DFT results

Crystal  Case  Functional  Remark  Result
shandite Tl₂Rh₃S₂  -  DFT-r2SCAN  -  lattice constant a (hexagonal axes) 5.690 Å; lattice constant c (hexagonal axes) 14.084 Å
reaction Ru(Me-amd)* + O* → Ru(CH3NC(CH3)NCH2)* + OH* on Ru(10-11)  Me-amd: N,N'-dimethylacetamidinate  harmonic transition-state theory on r²SCAN+rVV10//rev-vdW-DF2  the same calculation in rev-vdW-DF2 missed its lab check on barriers  log10 of the forward rate constant in s⁻¹ (200 °C, per site at unit coverages) -2.8; log10 of the forward rate constant in s⁻¹ (300 °C, per site at unit coverages) -0.2; log10 of the forward rate constant in s⁻¹ (400 °C, per site at unit coverages) 1.7; log10 of the backward rate constant in s⁻¹ (300 °C, per site at unit coverages) 1.1
gaseous Al(MeCp)  name: (methylcyclopentadienyl)aluminium  r²SCAN-D4//ωB97X-D3(BJ)  not checked against measurements  vertical ionization energy 7.56 eV; adiabatic ionization energy 7.20 eV
the reaction CH4* → CH3* + H* on Si-terminated CoSi2(111)  -  rev-vdW-DF2  the barrier may be too low, as DFT didn't follow the whole path  C-H distance in the transition state (breaking bond) 1.57 Å; magnitude of the transition state's imaginary frequency (rigid slab) 686 cm-1; net Bader charge on the adsorbate in the transition state -0.29 e; zero-point correction to the forward barrier -0.09 eV